DFT results

DFT (r2SCAN) gives TiO2 (I4_1/amd, no. 141) (anatase structure, shear on the (010) plane along [100], all other stress components relaxed) (remark: past the first instability in r2SCAN) a deformation energy (38.5% strain in shear) of 348.4 meV atom⁻¹ and a deformation energy (42% strain in shear) of 407.8 meV atom⁻¹. DFT (r2SCAN) predicts that W (Pm-3n, no. 223) (A15-type structure, fully relaxed shear deformation in the (011)[100] system) has a deformation energy (1.4% strain in shear) of 1.1 meV atom⁻¹, a deformation energy (3.5% strain in shear) of 6.6 meV atom⁻¹, a deformation energy (7% strain in shear) of 26.3 meV atom⁻¹, a deformation energy (10.5% strain in shear) of 58.7 meV atom⁻¹, a deformation energy (14% strain in shear) of 103.3 meV atom⁻¹ and a deformation energy (17.5% strain in shear) of 159.3 meV atom⁻¹.